First-principles data

* hexagonal lanthanum sesquioxide (space group P-3m1, #164), zirconium atom occupying a lanthanum lattice site (Zr_La), 1 in 12: r2SCAN length of lattice vector a 3.903 Å, cell length c 6.049 Å, mean dopant–neighbour distance over the 7 closest atoms 2.271 Å, volume change per atom -2.554 %
* BiSbTe3 (space group C2/m, #12), two-dimensional crystal, 1 layer: HSE06@PBE calculated electronic band gap 1.26 eV
* IrO2 (space group P42/mnm), (110) surface, 16.0 Å film: PBE density of states N(E) averaged over approximately EF ± 0.2 eV 0.611 states/eV per atom
* Hf3InN4 (space group Pm-3m, #221): PET-OMAD-S (machine-learned potential) volume 11.8 Å3/atom